Computed values

When P incorporated on the O sublattice (PO) in bixbyite indium oxide [#206] (charge state +3, P relaxed off-center, resembling an interstitial–vacancy pair) is calculated with PBEsol, the d(P–In) for the 3rd closest In neighboring P or its starting site is 3.47 Å, the P–In stretching force constant for the 3rd nearest In among the neighbors of P and of its initial site is 0.4 eV/Å², the d(P–In) for the 4th closest In atom among the neighbours of P and of its initial site is 3.80 Å and the longitudinal spring constant between phosphorus and its 4th nearest indium atom among the neighbors of its relaxed and initial positions is 0.3 eV/Å².